Relaxed structures from a DFT study of the aqueous cleavage of the Ti-N bond of TiF3-NHTi(OH)3 (a cluster model of the oxidised surface of a nitride of Ti) by HO2⁻ (keeping its O-O bond); 3 further explicit waters

They can include metastable forms and fragments. Learned potentials proposed many of the starting structures.

The reactants' complex (3 F, 11 H, 1 N, 8 O and 2 Ti atoms, charge -1, singlet), relaxed in B3LYP-D4 in a continuum of water:
25
pbc="F F F"
O -0.491 -0.933 -3.734
Ti -0.617 -0.619 -1.942
O -2.009 -1.468 -1.222
O -0.505 1.14 -1.681
N 1.007 -1.392 -1.032
Ti 1.092 -1.142 1.132
F 0.478 -2.911 1.123
F 2.419 0.15 0.657
F 2.035 -1.464 2.717
O -0.983 2.301 1.619
O -0.478 2.834 0.38
O -2.808 -1.037 1.268
O -0.265 -0.22 1.513
O 2.124 2.794 0.87
H -0.853 -1.731 -4.153
H -2.406 -1.341 -0.309
H -0.565 1.731 -0.879
H 1.056 -2.398 -1.229
H 1.85 -0.97 -1.434
H -2.949 -1.855 1.768
H -0.717 1.332 1.575
H -1.881 -0.754 1.486
H 0.511 2.909 0.549
H 2.659 3.218 0.183
H 2.296 1.827 0.775

The products' complex (3 F, 11 H, 1 N, 8 O and 2 Ti atoms, charge -1, singlet), relaxed in B3LYP-D4 in a continuum of water:
25
pbc="F F F"
O -1.687 2.049 0.75
Ti -1.206 0.371 1.488
O -2.165 0.577 3.09
O 0.448 0.378 1.786
N -1.582 -1.817 1.703
Ti 1.997 1.018 -1.907
F 2.791 2.677 -2.077
F 3.213 0.335 -3.166
F 2.026 -0.662 -1.073
O 0.642 0.938 -3.169
O 0.151 1.456 -1.898
O 2.064 1.591 0.152
O -1.353 -0.303 -0.544
O 0.101 -2.545 -0.879
H -1.198 2.409 -0.005
H -2.559 -2.061 1.518
H 1.443 1.113 0.797
H -1.386 -2.112 2.663
H -0.006 -3.039 -1.706
H -0.869 0.342 -1.129
H 1.958 2.541 0.317
H -1.006 -2.396 1.084
H -0.927 -1.18 -0.733
H 0.9 -1.989 -1.007
H -1.789 0.312 3.942

An intermediate (3 F, 11 H, 1 N, 8 O and 2 Ti atoms, charge -1, singlet), relaxed in B3LYP-D4 in a continuum of water:
25
pbc="F F F"
O 0.461 -2.742 -2.121
Ti 0.143 -1.193 -1.164
O -1.43 -0.756 -1.976
O 1.213 0.21 -1.521
N -0.823 -0.867 0.662
Ti -1.428 1.163 1.107
F 0.356 1.346 1.683
F -2.726 0.822 -0.215
F -1.177 2.864 0.229
O -2.254 0.494 2.645
O -2.404 1.94 2.487
O 0.141 2.606 -2.098
O 1.66 -2.009 0.203
O 2.449 -0.269 2.026
H 1.333 -3.157 -2.208
H -0.268 -1.211 1.449
H 1.691 0.358 1.975
H -1.679 -1.43 0.661
H 2.426 -0.626 2.927
H 2.015 -1.39 0.909
H -0.383 2.764 -1.278
H 0.831 1.093 -1.794
H 2.433 -2.395 -0.238
H -0.517 2.533 -2.807
H -2.062 -0.144 -1.543

An intermediate (3 F, 11 H, 1 N, 8 O and 2 Ti atoms, charge -1, singlet), relaxed in B3LYP-D4 in a continuum of water:
25
pbc="F F F"
O 0.693 -1.222 2.176
Ti 0.846 0.162 1.247
O 2.075 -0.028 -0.144
O 1.278 1.675 2.237
N -1.024 0.542 0.44
Ti -1.945 -0.688 -0.995
F -2.512 -1.633 0.487
F -3.656 -0.308 -1.486
F -1.299 0.581 -2.221
O -0.16 -1.794 -1.316
O -1.393 -2.198 -1.959
O 0.779 3.683 0.242
O 1.129 1.89 -1.924
O 0.385 -3.379 0.601
H 0.498 -2.669 1.292
H 2.401 -0.887 -0.452
H 1.266 1.735 3.204
H -1.685 0.575 1.224
H -0.986 1.493 0.056
H 0.962 3.113 1.015
H 0.877 3.078 -0.528
H 1.574 1.189 -1.395
H 0.254 1.5 -2.119
H -0.372 -3.91 0.893
H 0.015 -2.498 -0.573

An intermediate (3 F, 11 H, 1 N, 8 O and 2 Ti atoms, charge -1, singlet), relaxed in B3LYP-D4 in a continuum of water:
25
pbc="F F F"
O 1.162 -2.488 1.792
Ti 0.467 -1.197 1.037
O -0.076 0.072 2.669
O -1.333 -1.672 0.736
N 1.051 -1.31 -0.96
Ti 0.33 0.314 -2.212
F 1.46 -0.348 -3.534
F 1.656 1.355 -1.228
F -0.012 1.88 -3.193
O -2.179 0.421 -0.564
O -0.798 0.83 -0.616
O 2.04 0.271 1.031
O -1.135 -0.654 -2.768
O -0.539 2.372 1.522
H -1.737 -2.501 1.027
H 1.997 0.826 0.202
H -0.823 -0.248 3.199
H 0.684 -2.179 -1.359
H 2.099 0.88 1.784
H -2.101 -0.417 -0.022
H -1.923 -0.518 -2.202
H 2.069 -1.386 -1.049
H -0.65 1.894 0.651
H -1.391 2.8 1.695
H -0.314 1.003 2.36

An intermediate (3 F, 11 H, 1 N, 8 O and 2 Ti atoms, charge -1, singlet), relaxed in B3LYP-D4 in a continuum of water:
25
pbc="F F F"
O 1.011 -3.28 0.259
Ti 0.28 -1.614 0.554
O 0.261 -1.171 2.376
O -1.282 -1.492 -0.089
N 1.42 -0.254 -0.456
Ti 0.865 1.835 -0.784
F 2.511 2.101 -1.551
F 1.439 2.013 0.999
F 0.429 3.643 -0.908
O -2.193 0.977 -0.085
O -0.987 1.586 0.379
O -1.353 -1.071 -2.776
O -0.083 1.263 -2.211
O -1.088 1.067 2.902
H 0.573 -3.992 -0.232
H 0.984 -1.46 2.955
H -1.932 0.004 -0.113
H 1.592 -0.642 -1.391
H -0.554 0.424 -2.454
H -0.764 -1.693 -3.23
H -1.353 -1.358 -1.829
H 2.336 -0.235 0.006
H -0.996 1.447 1.39
H -0.556 0.227 2.851
H -0.561 1.678 3.439

An intermediate (3 F, 11 H, 1 N, 8 O and 2 Ti atoms, charge -1, singlet), relaxed in B3LYP-D4 in a continuum of water:
25
pbc="F F F"
O -2.348 2.239 -1.013
Ti -0.996 1.313 -0.749
O 0.614 2.378 -1.058
O -0.762 0.22 -2.308
N -1.698 -0.394 0.332
Ti -0.431 -1.942 1.038
F 0.793 -3.219 1.627
F -1.74 -2.49 2.183
F -0.972 -2.966 -0.4
O 1.089 -1.524 -1.778
O 1.106 -1.287 -0.367
O -0.41 1.743 1.296
O 0.383 -0.594 2.106
O 2.558 0.816 -0.241
H -1.525 -0.042 -2.844
H -0.026 0.908 1.713
H 0.701 2.79 -1.931
H -2.231 -0.05 1.137
H 1.296 -0.686 2.418
H 0.347 -0.902 -2.081
H 0.284 2.419 1.334
H -2.391 -0.844 -0.273
H 1.694 -0.453 -0.248
H 1.89 1.497 -0.562
H 2.775 1.072 0.669

The products' complex (3 F, 11 H, 1 N, 8 O and 2 Ti atoms, charge -1, singlet), relaxed in B3LYP-D4 in a continuum of water:
25
pbc="F F F"
O -1.514 0.719 -1.011
Ti -1.623 -0.444 0.819
O -2.818 0.38 1.619
O 0.021 0.495 1.371
N -1.238 -1.918 2.406
Ti 2.197 1.564 -1.719
F 3.441 2.778 -1.083
F 3.252 1.348 -3.259
F 1.657 -0.223 -1.924
O 0.943 2.529 -2.686
O 0.544 2.393 -1.291
O 2.273 0.933 0.31
O -2.54 -1.784 -0.209
O 0.252 -1.802 -0.256
H -1.61 0.208 -1.829
H -2.065 -2.477 2.634
H 1.353 0.725 0.747
H -0.925 -1.479 3.276
H 0.777 -1.246 -0.872
H -3.502 -1.815 -0.099
H 2.695 1.596 0.878
H -0.504 -2.572 2.121
H -0.735 1.332 -1.141
H -0.208 -2.438 -0.824
H -0.122 1.196 2.023

The reactants' complex (3 F, 11 H, 1 N, 8 O and 2 Ti atoms, charge -1, singlet), relaxed in B3LYP-D4 in a continuum of water:
25
pbc="F F F"
O 1.707 -0.965 -2.49
Ti 1.148 -0.445 -1.023
O 0.634 -2.079 -0.086
O 1.605 1.46 -0.962
N -0.871 0.074 -1.349
Ti -1.811 1.007 0.338
F -2.284 2.179 1.712
F -3.158 1.621 -0.758
F -0.135 0.627 1.217
O -0.842 -2.293 1.978
O -0.095 -1.461 2.895
O 2.872 -0.578 0.352
O -2.579 -0.524 0.89
O -0.58 2.698 -0.396
H 2.083 1.804 -1.731
H 0.764 -2.908 -0.569
H -0.237 -2.301 1.146
H -0.939 0.695 -2.159
H -2.061 -1.256 1.318
H 3.228 -1.463 0.532
H 3.634 -0.005 0.169
H -1.413 -0.759 -1.593
H -0.069 -0.597 2.415
H 0.329 2.324 -0.661
H -0.931 3.143 -1.183
